crystal; symmetry; system; method; result
Co3Sn2; Pnma; -; PBEsol; bulk modulus B 171 GPa
Mg₄Rh₇P₆; Im-3m; -; r2SCAN+rVV10; ΔE_f -0.8 eV atom⁻¹
chalcopyrite MgSnAs₂; I-42d; temperature: 300, doping: 20; scattering in proportion to the density of states in r2SCAN with spin-orbit coupling; Seebeck coefficient at 300 K and a hole concentration of 10²⁰ cm⁻³ (scattering rate proportional to the DOS) 62 μV K⁻¹
MoGe2; P6222; -; r2SCAN; "modulus of elasticity in shear 117 GPa; E-modulus 288 GPa"
Zn₃Ta₂O₈; C2/c; -; PBEsol; bulk modulus B 128 GPa
CuIn₅S₈; F-43m; -; r2SCAN+rVV10; total magnetic moment per atom 0.0 μ_B/atom
Ca₂MnN₃; Cmce; -; r2SCAN; ΔE_f -1.0 eV atom⁻¹
CsBaBi₂; C2/m; -; r2SCAN; ΔE_f -0.7 eV atom⁻¹